{"formula": "orthorhombic LaCoAl", "sg": "Pbcm, #57", "case": "(100) surface, 16.7 Å slab", "xc": "r²SCAN+rVV10", "surface energy per unit area [J/m^2]": 0.9}
{"formula": "AgP3O8", "sg": "C2/m", "case": "(110) surface, 8.2 Å film", "xc": "PBEsol", "surface energy per unit area [J/m^2]": 0.1}
{"formula": "orthorhombic Sr₃SiCl₂", "sg": "Immm, #71", "case": "(100) surface, 12.2 Å slab", "xc": "HSE06", "surface energy per unit area [J/m^2]": 0.4}
{"formula": "rhombohedral Sc₄Pd₂Al", "sg": "R3̄m, #166", "case": "(0001) surface, 7.3 Å slab", "xc": "PET-OMat-S (machine-learned potential)", "surface energy per unit area [J/m^2]": 0.9}
{"formula": "TbB6", "sg": "Pm-3m", "case": "(111) surface, 9.4 Å film", "xc": "PBEsol", "surface energy per unit area [J/m^2]": 1.7}
{"formula": "orthorhombic LuSn₂", "sg": "Cmcm, #63", "case": "(001) surface, 8.5 Å slab", "xc": "BEEF-vdW", "remark": "doubtful: it includes the strain energy of another functional's geometry", "surface energy per unit area [J/m^2]": 0.8}
{"formula": "tetragonal Ru₂CoAl₃", "sg": "P4/nmm, #129", "case": "(100) surface, 10.4 Å slab", "xc": "HSE06", "remark": "doubtful: it includes the strain energy of another functional's geometry", "surface energy per unit area [J/m^2]": 2.6}
{"formula": "ScZr2Au6", "sg": "C2/m", "case": "(010) surface, 23.0 Å film", "xc": "PET-MAD-S 1.6 (machine-learned potential)", "surface energy per unit area [J/m^2]": 1.2}